Calculated properties

## Zn2GeO4 in P4122
r2SCAN, averaged at 300 K results
average effective mass of holes: 2.19 mₑ

## monoclinic CrKS4Sn in Pm
r2SCAN+rVV10, averaged at 300 K results
average effective mass of holes: 1.23 mₑ

## CaSnN2 in I-42d
a calculation of effective masses (r2SCAN on HSE06's structure, without spin-orbit coupling) results
average effective mass of holes: 1.35 mₑ
electron density-of-states effective mass: 0.28 mₑ
smallest principal value of the conduction-band effective mass tensor: 0.23 mₑ
electron effective mass in the heaviest direction: 0.32 mₑ
energy separation to the next conduction band at the CBM: 2.80 eV
density of states effective mass of holes mdh: 2.64 mₑ

## orthorhombic AgAsCaO4 in Cmcm
r2SCAN, averaged at 300 K results
average effective mass of holes: 1.73 mₑ

## orthorhombic CuLuSe2 in Pnma
r2SCAN+D4, averaged at 300 K results
average effective mass of holes: 0.74 mₑ

## cubic Li3Sb
r2SCAN, averaged at 300 K results
average effective mass of holes: 0.36 mₑ

## orthorhombic BiBrI2 in Pnma
r2SCAN+D4, averaged at 300 K results
average effective mass of holes: 1.84 mₑ

## cubic Cs2CuI6Sc in Fm-3m
r2SCAN+rVV10, averaged at 300 K results
average effective mass of holes: 0.97 mₑ

## tetragonal FeLi4Sb2 in P4222
r2SCAN, averaged at 300 K results
average effective mass of holes: 0.42 mₑ

## orthorhombic AgBaTe3Y in Cmcm
a calculation of effective masses (r2SCAN on HSE06+D3's structure, without spin-orbit coupling) results
average effective mass of holes: 0.39 mₑ
electron density-of-states effective mass: 0.70 mₑ
smallest principal value of the conduction-band effective mass tensor: 0.33 mₑ
electron effective mass in the heaviest direction: 1.05 mₑ
energy separation to the next conduction band at the CBM: 0.49 eV
density of states effective mass of holes mdh: 0.43 mₑ

## rhombohedral AlO2Tl in R32
r2SCAN, averaged at 300 K results
average effective mass of holes: 1.30 mₑ

## Cu4ZrTe4 in P-43m
r2SCAN+rVV10, averaged at 300 K results
average effective mass of holes: 1.21 mₑ